monoclinic Mg2CdZnSO3 (Pm, No. 6)
functional: DFT (PBEsol)
average nearest-neighbor distance around O (CN = 4): 2.068 Å
average nearest-neighbor distance around S (CN = 4): 2.354 Å

monoclinic Pb4SO3 (Pm, No. 6)
functional: rVV10
average nearest-neighbor distance around O (CN = 4): 2.522 Å
average nearest-neighbor distance around S (CN = 4): 2.686 Å